Calculated properties

1. amorphous InGaZnO4 of low density (5.53 g/cm³), O atom (bonded to 1 In, 1 Ga and 2 Zn; 3.86 Å from the defect) at interstitial H (charge -1; as a hydroxyl; nearest metals Zn at 2.4 Å, Zn at 2.5 Å, Zn at 2.6 Å, In at 3.3 Å and Ga at 3.4 Å): LAK on r2SCAN geometries (remark: such values missed their lab check; a learned potential made the glass; it may ionize in a larger cell; metals trap two of the electrons, and in HSE06 such forms are almost never as stable as charge +1; includes a lasting rearrangement of the glass) ¹⁷O quadrupole coupling C_Q (eQV_zz/h) -0.88 MHz